Computed values

Within HISS, a vacant C site near the SiO2/4H-SiC interface, SiO2 on both polar faces (within the 4H-SiC layer, 3.8 Å from its Si-polar (0001) face adjoining SiO2 at interface 1, site bonded to 4 Si) (remark: one site in one model; shallow levels aren't counted) is found to have a trap charge state in equilibrium with E_F at E_v of 4H-SiC of 2 e and a stable charge state at the CBM of 4H-SiC of -2 e. Within DFT-r2SCAN, interstitial H near the interface of Al2O3 on 4H-SiC(0001) (5.2 Å into the 4H-SiC from interface 1, the Si face, (0001), of 4H-SiC against Al2O3, bonded to 1 C + 1 Si at charge +1, bonded to 4 Si at charge -1) (remark: one site in one model; shallow levels aren't counted) is found to have a trap charge state in equilibrium with E_F at E_v of 4H-SiC of 1 e and a stable charge state at the CBM of 4H-SiC of -1 e.